Within r2SCAN meta-GGA, Pd5CuAu6 (Cmmm) is found to have a formation energy of -0.09 eV per atom. K2NiH6 (Fm-3m) was studied in r2SCAN meta-GGA, where its formation energy equals -0.28 eV per atom. Ba$_{2}$RhAuGe (P4/nmm, No. 129) was studied in r2SCAN meta-GGA, where its formation energy equals -0.71 eV per atom. La$_{2}$Pd$_{9}$Bi (P4/mmm, No. 123) was studied in r2SCAN meta-GGA, where its formation energy equals -0.61 eV per atom.